DFT results

K2O6IBr in R3m by r²SCAN (remark: doubtful: the cell and its end members may not have kept one structure) => energy of mixing from KO3Br and KO3I in the R3m structure 10.82 meV/atom